Compound & Case & Method & Remark & ω$_{harm}$ [cm⁻¹] & ω$_{harm}$ (D in place of H) [cm⁻¹] \\
\hline
α-cristobalite SiO2(101) with 4.9 single silanols per nm² & band of the antisymmetric N-C stretch of CH3 bonded to N (mixed with the rock of CH3 bonded to N; the lower in wavenumber of 2 such; one mode per cell) at the reacting site after the step O-Mo(NMe2)3* → O-MoH(NMe2)2* + MeN=CH2 (earlier: Mo(NMe2)4 binds at O-H and loses NMe2 as HNMe2), 1.6 nm² cell & r2SCAN+rVV10 & such values missed their lab check in r2SCAN+rVV10; the product may have lower forms & 1021 & 807 \\